r²SCAN predicts that rhombohedral KDyS2 (R-3m) has a κ_L along a at 300 K (BTE, r2SCAN) of 5.66 W m-1 K-1, a κ_L along b at 300 K (r2SCAN, phonon BTE) of 5.66 W m-1 K-1, a lattice thermal conductivity κ_L in the c direction at 300 K from the phonon BTE with the r2SCAN functional of 2.58 W m-1 K-1, a mean free path above which phonons carry half of the heat at 300 K (Boltzmann transport, r²SCAN) of 24.6 nm, an isotopically pure average lattice thermal conductivity at 300 K (r2SCAN, BTE) of 4.67 W m-1 K-1 and a 4-phonon to total scattering rate ratio for heat-carrying modes (phonon BTE, r2SCAN, 300 K) of 7.5 %.